First-principles data

Within r2SCAN, I on Ge's site in diamond-cubic Ge (Fd-3m) is found to have a net atomic charge of I from Bader analysis, defect charge state +2 of -0.21 e, a net atomic charge of I from Bader analysis, defect charge state +1 of -0.20 e and a net atomic charge of I from Bader analysis, defect charge state 0 of -0.24 e.
I_Te defect in a free-standing 2H-MoTe2 monolayer was studied in HSE06 (remark: such sites, shapes and spins missed their lab check), where its QB(I) at q = -1 equals -0.34 e.